Calculated properties

tBuNH2 adsorbed on bare CoSi2(111), ending in a Si-Co-Si trilayer, coverage 0.91 per nm², intact
functional: r2SCAN+rVV10
d_min(N_ads-Si_surf): 1.97 angstrom
largest change in d(C–N) from the free to the adsorbed molecule: 0.048 angstrom
maximum change in C–C bond length upon adsorption: -0.016 angstrom
largest change in d(N–H) from the free to the adsorbed molecule: 0.010 angstrom